Simulation summary

[transition-state theory on rev-vdW-DF2//r²SCAN+rVV10] model SiOCH: methylated a-SiO₂, 2.8 Si-CH₃ nm⁻², 1.4 OH nm⁻², reaction Ru(chd)(CO)3 → Ru(chd)(CO)2* + CO (Ru(chd)(CO)3 = tricarbonyl(1,3-cyclohexadiene)ruthenium) at a full inhibitor layer of acetic acid (bound by AcOH + OH* → C2H3O2* + H2O; 0.7 per nm²), 1.45 nm² cell, gas at 10 Pa (remark: not checked against measurements; an unconfirmed saddle; one patch of a glass that a learned potential made; the slab may have a lower form; with estimated vibrations): activation energy for reaction out of the adsorbed state from the Arrhenius equation at 250 °C = 1.50 eV, log k (base 10, k in s⁻¹) for the surface reaction from the adsorbed state at 250 °C = -0.8, log10 of the rate constant of the reverse reaction in s⁻¹ at 250 °C = 11.7, log10 of the reaction probability at 250 °C = -15.1
[transition-state theory on r²SCAN+rVV10] disordered RuO₂ adlayer on Ru(0001) with surface OH coverage of 3.8 per nm² (model of native RuOx on Ru), reaction O-H* + Hf(NMe2)4 → O-Hf(NMe2)3* + HNMe2 (Hf(NMe2)4 = tetrakis(dimethylamido)hafnium) at a full inhibitor layer of (dimethylamino)trimethylsilane (bound by SiMe3(NMe2) + H* → SiC3H9* + C2H7N; 2.5 per nm²), less one molecule per cell,, 1.57 nm² cell, gas at 10 Pa (remark: not checked against measurements; from a constrained structure, not a true saddle; one patch of a glass that a learned potential made; the top may be a constrained point on the way into the layer; with estimated vibrations): activation energy for reaction out of the adsorbed state from the Arrhenius equation at 250 °C = 0.81 eV, log10 A (s⁻¹), reaction from the adsorbed state, 250 °C = 12.1, log k (base 10, k in s⁻¹) for the surface reaction from the adsorbed state at 250 °C = 4.3, log10 of the rate constant of the reverse reaction in s⁻¹ at 250 °C = -10.5, log10 of the reaction probability at 250 °C = -5.8
[transition-state theory on optB88-vdW//r²SCAN+rVV10] amorphous Al₂O₃ with 7.2 OH/nm², reaction O-H* + MoOCl4 → O-MoOCl3* + HCl at a full inhibitor layer of acetic acid (bound by AcOH + OH* → C2H3O2* + H2O; 5.4 per nm²), 1.11 nm² cell, gas at 10 Pa (remark: not checked against measurements; one patch of a glass that a learned potential made; the reference layer relaxed to a lower form; the slab has a lower form; with estimated vibrations): activation energy for reaction out of the adsorbed state from the Arrhenius equation at 400 °C = 2.88 eV, log k (base 10, k in s⁻¹) for the surface reaction from the adsorbed state at 400 °C = -8.4, log10 of the rate constant of the reverse reaction in s⁻¹ at 400 °C = 2.1, Arrhenius activation energy for desorption of the gaseous product at 400 °C = 0.26 eV, log10[k_des(product) (s⁻¹)] at 400 °C = 12.3, log10 of the reaction probability at 400 °C = -18.8
[transition-state theory on rev-vdW-DF2//r²SCAN+rVV10] W native oxide, modeled as a-WO₃ with 4.1 OH/nm², reaction [C4H12NSi]H* + Hf(NMe2)4 → [C4H12NSi]Hf(NMe2)3* + HNMe2 (Hf(NMe2)4 = tetrakis(dimethylamido)hafnium) at a full inhibitor layer of bis(dimethylamino)dimethylsilane (bound by SiMe2(NMe2)2 + 2 H* → SiC4H13N* + C2H7N; 2.0 per nm²), 1.46 nm² cell, gas at 10 Pa (remark: not checked against measurements; a structure isn't fully relaxed; from a constrained structure, not a true saddle; one patch of a glass that a learned potential made; the reference layer relaxed to a lower form; with estimated vibrations): activation energy for reaction out of the adsorbed state from the Arrhenius equation at 250 °C = 1.54 eV, log k (base 10, k in s⁻¹) for the surface reaction from the adsorbed state at 250 °C = -5.3